Simulation summary

individual Br atom on a suspended single-layer h-BN membrane with an isolated nitrogen monovacancy, the relaxed defect's two sides differ, and one is called the upper, where it lands from below by r2SCAN+rVV10 -> height above the sheet's mid-plane -2.37 Å, Bader effective charge of Br -0.63 e, magnetic moment in the PAW sphere of Br 0.00 μB, nearest-neighbor distance from guest Br to sheet B 2.00 angstrom, maximal single-atom displacement in the host sheet 1.06 angstrom, net magnetic moment 0.00 μB
Au_ads on the S surface of free-standing monolayer 2H-MoSSe (Janus) by HSE06 hybrid DFT (remark: not checked against measurements) -> neutral defect formation energy referenced to fcc Au 2.44 eV
dissociation of adsorbed BHF2 into adsorbed BF2 and H on Mo(110) by optB88-vdW//rev-vdW-DF2 (remark: the same calculation in rev-vdW-DF2 missed its lab check) -> forward activation barrier from the adsorbed reactant 0.20 eV, energy of the activated complex relative to the reactant in the gas phase -0.92 eV
ordered Hf0.5Zr0.5O2 (Pc), titanium substitutional on hafnium, polar orthorhombic phase, Hf and Zr in alternate (001) planes, charge +1, spin 1/2, about C1 symmetry, nucleus: Ti with 7 O at 1.89 to 2.30 Å, part of the defect, 2.14 Å from the atom with the most spin by PBEsol on HSE06 geometries (remark: not checked against measurements; a lower, rearranged state exists) -> CQ(⁴⁷Ti) 32.5 MHz
Cu (Fm-3m), isolated [111] wire in vacuum, 0.57 nm in diameter,, periodic cell containing 14 atoms by RPBE on rescaled r2SCAN geometries -> density of states at the Fermi level 0.432 states/(eV atom)
gas-phase dissociative electron attachment e⁻ + HfEt(NMe2) → HfEt⁻ + NMe2 by CCSD(T)//ωB97X-D3(BJ) (remark: not checked against measurements; the spin-orbit correction may lower a closed shell slightly too much) -> thermochemical threshold Eth(0 K) 4.02 eV
gas-phase dissociative ionization e⁻ + GaH2(NHtBu) → GaH2 + NHtBu⁺ (rearranged) + 2 e⁻ by PBE0-D3(BJ)//ωB97X-D3(BJ) (remark: not checked against measurements) -> thermochemical threshold Eth(0 K) 8.53 eV
a-Al2O3 (7.2 OH/nm²), reaction C3H7Cl2Si* + H2 → C3H8Cl2Si + H* at a full inhibitor layer of trichloro(propyl)silane (bound by Si(nPr)Cl3 + H* → SiC3H7Cl2* + HCl; 2.7 per nm²), surface cell area 1.11 nm², p = 10 Pa by transition-state theory on rev-vdW-DF2//r2SCAN+rVV10 (remark: r2SCAN+rVV10 missed its lab check on layers' densities and losses; one patch of a glass that a learned potential made; other bonds change too; the slab has a lower form) -> Arrhenius activation energy for desorption of the gaseous product at 250 °C 0.64 eV, lg(k_des/s⁻¹) for gaseous product desorption, T = 250 °C 12.2
NiI* → Ni* + I* step on the mixed Al–Ni-terminated NiAl(110) slab by harmonic transition-state theory on RPBE//rev-vdW-DF2 -> log10(k1/s⁻¹), forward step, T = 200 °C 7.7, log10(k1/s⁻¹), forward step, T = 300 °C 8.5, log10(k1/s⁻¹), forward step, T = 400 °C 9.1, log10(k_rev/s⁻¹) at 300 °C, per site at unit coverages 10.6
HfRuSi (Ima2), r2SCAN structure, axes c < a < b by HSE06 + Boltzmann transport with a constant relaxation time (remark: the same calculation in r2SCAN missed its lab check on Hall coefficients for a constant mean free path; so anisotropic that a polycrystal's value can lie far from the mean) -> ordinary low-field Hall coefficient RH for B ∥ a at 295 K (negative for electrons) 1.61 ×10⁻¹⁰ m³/C, ordinary low-field Hall coefficient RH for B ∥ b at 295 K (negative for electrons) 9.80 ×10⁻¹⁰ m³/C, normal Hall coefficient at 295 K in a weak magnetic field parallel to c (negative for n-type conduction) -5.17 ×10⁻¹⁰ m³/C, directionally averaged low-field Hall coefficient R0 at T = 295 K 2.08 ×10⁻¹⁰ m³/C
clean Si(001) 2×1, reaction GeH4(g) → GeH3* + H* (dissociative adsorption; GeH3 goes to the Ge atom and H to the Si atom) at neighbouring atoms of two dimers in one row (bare Si and bare Ge), in-plane supercell area 2.36 nm² by RPBE//r2SCAN+rVV10 (remark: not checked against measurements; a state with two lone dangling bonds may have a lower, spin-polarized form) -> energy of reaction, from isolated reactants to product -1.11 eV
interstitial H near the interfaces of SiO2 on 4H-SiC(0001) and (000-1), 0.6 Å into the amorphous SiO2 from interface 1, the Si face, (0001), of 4H-SiC against SiO2, bonded to 1 Si at charge +1, bonded to 1 Si at charge -1 by HSE06 hybrid DFT (remark: one site in one model; this method missed its lab check; includes rebonding) -> optical charge-transition level from charge 0 to +1, relative to the 4H-SiC VBM -0.25 eV, E_relax after vertical transition (0 → +1) 1.63 eV, ΔQ between the relaxed geometries of charge states +1 and 0 3.3 amu^½ Å
a-SiO2 (4.1 OH/nm²), reaction [C4H9O3P]H* + Hf(OtBu)4 → [C4H9O3P]Hf(OtBu)3* + tBuOH (Hf(OtBu)4 = tetrakis(tert-butoxo)hafnium) at a full inhibitor layer of butylphosphonic acid (bound by BuPO3H2 + OH* → PC4H10O3* + H2O; 3.4 per nm²), less one molecule per cell,, surface cell area 1.45 nm², p = 10 Pa by transition-state theory on optB88-vdW//r2SCAN+rVV10 (remark: not checked against measurements; a chelated product may be lower; an upper limit; one patch of a glass that a learned potential made; the slab has a lower form; with estimated vibrations) -> log10 of the net rate per site in s⁻¹ at 150 °C, ignoring competing reactions 4.1, log10 of the net rate per site in s⁻¹ at 250 °C, ignoring competing reactions 4.0, log10 of the net rate per site in s⁻¹ at 350 °C, ignoring competing reactions 4.0
titanium silicide (TiSi2) (Fddd), unsupported (001) film with a thickness of 0.64 nm, made, a < b < c setting, 3 atomic layers thick, ordered N adlayer on the top surface at 5.1 atoms/nm², T = 300 K, transport along [100] by r2SCAN meta-GGA (remark: not checked against measurements) -> width-normalised ballistic conductance for a chemical potential shift of -0.2 eV 4.04 G₀/nm, width-normalised ballistic conductance for a chemical potential shift of -0.1 eV 3.62 G₀/nm, width-normalised ballistic conductance for a chemical potential shift of +0.1 eV 3.69 G₀/nm, width-normalised ballistic conductance for a chemical potential shift of +0.2 eV 4.64 G₀/nm
dissociation of adsorbed RuCl2 into adsorbed RuCl and Cl on Ru(0001) by harmonic transition-state theory on optB88-vdW//rev-vdW-DF2 (remark: the same calculation in rev-vdW-DF2 missed its lab check on barriers) -> log10(k1/s⁻¹), forward step, T = 200 °C 9.2, log10(k1/s⁻¹), forward step, T = 300 °C 9.8, log10(k1/s⁻¹), forward step, T = 400 °C 10.2, log10(k_rev/s⁻¹) at 300 °C, per site at unit coverages 7.0
polar orthorhombic (Pca21) HfO2 with Ca on 6.25% of the cation sites and compensating vacancies on 3.12% of the O sites, (111) layer biaxially strained by 0%, one Hf30Ca2O62 quasirandom cell, no configurational averaging by r2SCAN+rVV10 (remark: not checked against measurements) -> calculated bandgap energy (counting any defect levels) 4.00 eV